Simulation summary

tetragonal Ba4TiP4 (P4_2/nmc) by r²SCAN+rVV10 => average QTAIM atomic volume of Ba 29.5 Å³, average QTAIM atomic volume of Ti 10.8 Å³, average QTAIM atomic volume of P 39.2 Å³
Zn3Ga4Al2 (P3m1) by r2SCAN meta-GGA => average QTAIM atomic volume of Zn 15.8 Å³, average QTAIM atomic volume of Ga 17.7 Å³, average QTAIM atomic volume of Al 15.5 Å³
Sc3InSn2 (C2/c) by r2SCAN meta-GGA => average QTAIM atomic volume of Sc 13.3 Å³, average QTAIM atomic volume of In 30.9 Å³, average QTAIM atomic volume of Sn 33.0 Å³
monoclinic Y8NiZn2 (C2/m) by r2SCAN meta-GGA => average QTAIM atomic volume of Y 22.4 Å³, average QTAIM atomic volume of Ni 38.7 Å³, average QTAIM atomic volume of Zn 37.3 Å³
orthorhombic LaPdIn2 (Cmcm) by r2SCAN meta-GGA => average QTAIM atomic volume of La 23.6 Å³, average QTAIM atomic volume of Pd 23.5 Å³, average QTAIM atomic volume of In 24.2 Å³
triclinic C28H26N4O10S2 (P-1) by r²SCAN+rVV10 => average QTAIM atomic volume of C 9.0 Å³, average QTAIM atomic volume of H 4.7 Å³, average QTAIM atomic volume of O 17.7 Å³, average QTAIM atomic volume of N 13.4 Å³, average QTAIM atomic volume of S 24.4 Å³
tetragonal CeNi2P2 (I4/mmm) by r2SCAN meta-GGA => average QTAIM atomic volume of Ce 18.3 Å³, average QTAIM atomic volume of Ni 11.3 Å³, average QTAIM atomic volume of P 16.4 Å³
monoclinic Gd8Rh5C12 (C2/m) by r2SCAN meta-GGA => average QTAIM atomic volume of Gd 16.1 Å³, average QTAIM atomic volume of Rh 20.5 Å³, average QTAIM atomic volume of C 12.1 Å³
orthorhombic AmIBr (Pnma) by r²SCAN+rVV10 => average QTAIM atomic volume of Am 23.8 Å³, average QTAIM atomic volume of I 40.5 Å³, average QTAIM atomic volume of Br 30.1 Å³
tetragonal Cr2Pd9Au (P4/mmm) by r2SCAN meta-GGA => average QTAIM atomic volume of Cr 10.6 Å³, average QTAIM atomic volume of Pd 15.7 Å³, average QTAIM atomic volume of Au 17.3 Å³
orthorhombic Rh5Si2B (Pbam) by r2SCAN meta-GGA => average QTAIM atomic volume of Rh 14.8 Å³, average QTAIM atomic volume of Si 9.6 Å³, average QTAIM atomic volume of B 6.8 Å³
B82 Ni2In by r2SCAN meta-GGA => average QTAIM atomic volume of Ni 12.8 Å³, average QTAIM atomic volume of In 15.2 Å³
tetragonal HfNiPtZn (I-4m2) by r2SCAN meta-GGA => average QTAIM atomic volume of Hf 12.4 Å³, average QTAIM atomic volume of Ni 13.5 Å³, average QTAIM atomic volume of Pt 21.1 Å³, average QTAIM atomic volume of Zn 12.4 Å³
monoclinic Ba3Pt4In2 (C2/m) by r2SCAN meta-GGA => average QTAIM atomic volume of Ba 25.9 Å³, average QTAIM atomic volume of Pt 29.6 Å³, average QTAIM atomic volume of In 22.1 Å³
orthorhombic Ba2Zn2F9 (Pnma) by r2SCAN meta-GGA => average QTAIM atomic volume of Ba 23.2 Å³, average QTAIM atomic volume of Zn 7.7 Å³, average QTAIM atomic volume of F 13.6 Å³
monoclinic GeNTe (Cm) by r²SCAN+rVV10 => average QTAIM atomic volume of Ge 29.9 Å³, average QTAIM atomic volume of N 20.2 Å³, average QTAIM atomic volume of Te 37.4 Å³
trigonal Y3Ag2Ga (P-3m1) by r2SCAN meta-GGA => average QTAIM atomic volume of Y 17.2 Å³, average QTAIM atomic volume of Ag 29.7 Å³, average QTAIM atomic volume of Ga 30.5 Å³
tetragonal BaAlBi2 (P4/nmm) by r²SCAN+rVV10 => average QTAIM atomic volume of Ba 30.7 Å³, average QTAIM atomic volume of Al 15.1 Å³, average QTAIM atomic volume of Bi 46.5 Å³
CuMnFe4O8 (F-43m) by r²SCAN+U => average QTAIM atomic volume of Cu 11.5 Å³, average QTAIM atomic volume of Mn 11.4 Å³, average QTAIM atomic volume of Fe 7.6 Å³, average QTAIM atomic volume of O 12.4 Å³
orthorhombic YAu7Al5 (Imm2) by r2SCAN meta-GGA => average QTAIM atomic volume of Y 14.7 Å³, average QTAIM atomic volume of Au 25.2 Å³, average QTAIM atomic volume of Al 7.2 Å³
C8H24Cl4N2Pd (P42/mnm) by r²SCAN+rVV10 => average QTAIM atomic volume of N 7.3 Å³, average QTAIM atomic volume of H 5.9 Å³, average QTAIM atomic volume of Pd 21.4 Å³, average QTAIM atomic volume of C 9.3 Å³, average QTAIM atomic volume of Cl 31.1 Å³
orthorhombic Na2GeSiS4 (Pmn2_1) by r2SCAN meta-GGA => average QTAIM atomic volume of Na 9.9 Å³, average QTAIM atomic volume of Ge 24.4 Å³, average QTAIM atomic volume of Si 6.0 Å³, average QTAIM atomic volume of S 35.1 Å³
tetragonal Rb3NpF8 (I4/mmm) by r²SCAN+U => average QTAIM atomic volume of Rb 25.4 Å³, average QTAIM atomic volume of Np 14.2 Å³, average QTAIM atomic volume of F 15.7 Å³
hexagonal TbNiIn (P-62m) by r2SCAN meta-GGA => average QTAIM atomic volume of Tb 17.6 Å³, average QTAIM atomic volume of Ni 19.4 Å³, average QTAIM atomic volume of In 23.0 Å³
orthorhombic CsK2BS3 (Pmmn) by r²SCAN+rVV10 => average QTAIM atomic volume of Cs 44.2 Å³, average QTAIM atomic volume of K 21.7 Å³, average QTAIM atomic volume of B 4.8 Å³, average QTAIM atomic volume of S 39.7 Å³
monoclinic Rb5Ce2F12 (C2/m) by r²SCAN+U => average QTAIM atomic volume of Rb 26.5 Å³, average QTAIM atomic volume of Ce 15.4 Å³, average QTAIM atomic volume of F 16.4 Å³
monoclinic Na3Cr2SbTe6 (C2/m) by r²SCAN+rVV10 => average QTAIM atomic volume of Na 10.2 Å³, average QTAIM atomic volume of Cr 12.7 Å³, average QTAIM atomic volume of Sb 23.7 Å³, average QTAIM atomic volume of Te 41.9 Å³
In2AlSb3 (I-4m2) by r²SCAN+rVV10 => average QTAIM atomic volume of In 27.0 Å³, average QTAIM atomic volume of Al 10.9 Å³, average QTAIM atomic volume of Sb 43.7 Å³
orthorhombic K3LiAs2O7 (C222_1) by r2SCAN meta-GGA => average QTAIM atomic volume of K 19.6 Å³, average QTAIM atomic volume of Li 3.2 Å³, average QTAIM atomic volume of As 8.0 Å³, average QTAIM atomic volume of O 18.0 Å³
monoclinic EuAu2(SO4)4 (C2/m) by r2SCAN meta-GGA => average QTAIM atomic volume of Eu 16.6 Å³, average QTAIM atomic volume of Au 20.0 Å³, average QTAIM atomic volume of S 3.6 Å³, average QTAIM atomic volume of O 14.9 Å³
TaNbAl6 (P4/mmm) by r2SCAN meta-GGA => average QTAIM atomic volume of Ta 24.0 Å³, average QTAIM atomic volume of Nb 20.9 Å³, average QTAIM atomic volume of Al 13.4 Å³
monoclinic Y4Bi2AsSe (P2/m) by r²SCAN+rVV10 => average QTAIM atomic volume of Y 16.6 Å³, average QTAIM atomic volume of Bi 42.0 Å³, average QTAIM atomic volume of As 35.4 Å³, average QTAIM atomic volume of Se 33.7 Å³